Crystal & Space group & Case & Functional & Median mean free path of heat-carrying phonons [nm] & κ-weighted median phonon speed [km s⁻¹] & Median phonon scattering time for heat-carrying modes [ps] \\
\hline
Al1 Ni1 O4 Zn1 & No. 15 & T/K = 300 & r²SCAN+U & 130 & 4.2 & 24 \\
B36 C1 Ca3 Si9 & No. 160 & T/K = 300 & DFT-r2SCAN & 420 & 7.0 & 52 \\
As1 S1 Si1 & No. 2 & T/K = 600 & r²SCAN+rVV10 & 27 & 3.0 & 8.3 \\
Cs1 Cu1 S1 & No. 63 & T/K = 300 & r²SCAN+rVV10 & 10 & 1.5 & 6.3 \\